| Formula | System | Method | Remark | Bonded F–Al distance [Å] | F(surface)-Hf(adsorbate) bond distance [Å] |
|---|---|---|---|---|---|
| amorphous Al2O3 with a surface fluorine density of 7.2 nm⁻² | surface F atom (bonded to Al, and to Hf of the adsorbate; 0.5 Å below the adsorbate-free surface's top heavy atom; one of 2 alike) beside reacted HfCl4 (split into Cl3Hf (on F and O) and Cl (on Al)), coverage 0.90 per nm² | r²SCAN+rVV10 | one small patch, and a learned potential made the glass; the surface is metastable, as it has a lower form; other products may be lower | 1.73 | 2.26 |